Calculated properties

When substitutional titanium on the gallium site in ZnInGaO4 (IGZO) (R3m) (ordered host, 1×10²⁰ defects per cm³ in charge state +1, at 300 K, within the RTA, excluding free-carrier scattering) is calculated with r2SCAN + T-matrix and Boltzmann transport (remark: this method missed its lab check on dopants that give free carriers; the defect's scattering is probably a little low; the real, disordered material conducts heat much less well), the cutoff phonon mean free path for 50% accumulation of κ_lat is 160 nm.
When CH3CHOH coadsorbed with EtCp on Ir(111) (EtCp preadsorbed at 1.9 nm⁻²) (periodic surface cell of 1.61 square nanometres) is calculated with RPBE//rev-vdW-DF2 (remark: the same calculation in rev-vdW-DF2 missed its lab check on clean surfaces; the clean surface's cell may differ in width), the change in E_ads with respect to the pristine surface (positive = less strongly bound) is 0.00 eV.